Pt5NiAu4 (space group P4/mmm); PBEsol; density of states within about 0.2 eV of the Fermi energy 0.862 states/eV per atom; largest atomic spin magnetic moment 0.800 μB; MAE (positive for easy axis) -0.106 meV atom⁻¹; MCA energy density (+ easy axis, − easy plane) -1.112 MJ/m³; orbital magnetic moment of the most magnetic element 0.033 μB